At the mTASK level, a sheet of Bi4GeSe8Sn (biaxial strain ε∥ = +1%) shows a calculated energy gap of 0.4 eV.

According to HSE06, InKS2 [#33] (under biaxial strain of +2% in the (100) plane) has a calculated energy gap of 3.0 eV.

At the HSE06+D3(BJ) level, Cl2Mg2Te [#164] shows a calculated energy gap of 2.0 eV.

At the WC level, CuNb13O33 [#12] (under biaxial strain of +3% in the (100) plane) shows a calculated energy gap of 0.8 eV.

According to PBEsol, As3SbTe6 [#11] has a calculated energy gap of 0.2 eV.

According to HSE06, NaZn4As3 [R-3m] (+0.8% uniaxial strain along [11-20]) has a calculated energy gap of 0.7 eV.

According to rMGGAC, O6SeY2 [#121] has a calculated energy gap of 4.6 eV.

According to HSE06, Cu4GeTe5 [#166] (cell parameters taken from Sn4GeTe5) has a calculated energy gap of 0.0 eV.

According to PBEsol, Ge3HfO8 [#9] has a calculated energy gap of 2.3 eV.

According to B3PW91, AlGe4In3O14 [#166] has a calculated energy gap of 3.6 eV.

At the PBEsol level, HfMnPt [#107] shows a calculated energy gap of 0.0 eV.

According to HSE06, Ni4Sn [#166] has a calculated energy gap of 0.0 eV.

At the HSEsol level, C2LiO6V [#148] shows a calculated energy gap of 2.9 eV.

At the PBEsol+DMFT level, F2InMoO [#123] shows a calculated energy gap of 0.0 eV.

At the r2SCANh level, AlInSe6Zn3 [#146] shows a calculated energy gap of 2.4 eV.

According to HSE06, BiSc3O6 [R-3] (on the lattice of YSc3O6) has a calculated energy gap of 4.1 eV.